[r2SCAN + defect scattering theory] PtAl (space group P213), off-center N on Pt's site (remark: not checked against measurements; only the initial slope, as a whole at.% may add far less; a host atom left its site as it relaxed): residual resistivity increase per at.% of defects, dilute limit = 188 μΩ cm per at.%
[PBEsol on HSE06 geometries] InGaZnO4 (space group P2/m), vacancy of Zn next to a vacancy of Zn, Ga and Zn ordered in rows, charge -1, spin 1/2, about C1 symmetry, nucleus: In with 6 O at 2.08 to 2.27 Å, 2.27 Å from the atom with the most spin: ¹¹⁵In nuclear quadrupole coupling constant = -192 MHz, N↑ − N↓ in the atom's Voronoi cell = 0.002 electrons